DFT results

Rh4Y3La (R-3m, no. 166) was studied in DFT (r2SCAN), where its elastic shear modulus equals 20.0 GPa, its Young's modulus equals 56.6 GPa, its ν equals 0.41, its calculated density equals 8.19 g cm⁻³, its bulk modulus B equals 108 GPa and its universal anisotropy index A^U equals 0.66.